Simulation summary

DFT (PBEsol) run on ScAuSi in P-6m2, no. 187 finished: bulk resistivity at room temperature = 51 μΩ·cm
DFT (PBEsol) run on BaCu2In3 in P6/mmm, no. 191 finished: bulk resistivity at room temperature = 17 μΩ·cm
DFT (r2SCAN) run on Lu2RhIr in Fm-3m, no. 225 finished: bulk resistivity at room temperature = 4 μΩ·cm
DFT (r2SCAN) run on LaAlSi2 in P-3m1, no. 164 finished: bulk resistivity at room temperature = 29 μΩ·cm
DFT (PBEsol) run on rutile-type iridium oxide finished: bulk resistivity at room temperature = 8 μΩ·cm [measured: resistivity = 49 μΩ cm (rutile, 300 K)]
DFT (PBEsol) run on CsThAu4 in P6/mmm, no. 191 finished: bulk resistivity at room temperature = 19 μΩ·cm
DFT (PBEsol) run on CaCu2Zn3 in P6/mmm finished: bulk resistivity at room temperature = 9 μΩ·cm
DFT (r2SCAN) run on CeOsPN in P4/nmm, no. 129 finished: bulk resistivity at room temperature = 28 μΩ·cm